Calculations on an isolated Rh adatom at an Ru-alloyed A-type step edge on Rh(111) (Ru in alternate edge sites) with r2SCAN+rVV10 (remark: the slab's magnetism may be an artefact; the added element's arrangement is assumed) yield an E(step foot) − E(terrace) of -1.263 eV.

With rev-vdW-DF2, we obtain for the dissociation of adsorbed CH3NHCHCH2 into adsorbed CH3NHCHCH and H on the Co/Si-terminated CoSi(100) surface a C–H distance in the transition state, breaking bond of 1.66 Å, a modulus of the imaginary harmonic frequency of the transition structure on a rigid slab of 592 cm⁻¹, a net Bader charge of the adsorbate at the transition state of -0.31 e and an E_ZPE(TS) − E_ZPE(IS) of -0.17 eV.

Calculations on Ge on Ga's site next to a vacancy of Ga in wurtzite GaN [P63mc] (charge +1, spin 3/2, about C1 symmetry, nucleus: Ge with 4 N at 1.81 to 1.90 Å, part of the defect, 5.13 Å from the atom with the most spin) with DD-PBE0 on HSE06 geometries (remark: the ground state is unsure) yield a germanium-73 quadrupole coupling constant (QCC) of 30.6 MHz and an atomic spin population (Voronoi partitioning) of -0.001 electrons.

Calculations on SiI2OCH3 on Si-terminated NbSi2(10-12) with rev-vdW-DF2 (remark: this method missed its lab check; some starts fell apart, so it may be short-lived) yield a formation energy against CH4(g), H2O(g), SiH4(g), HI(g) and H2(g) of -2.62 eV.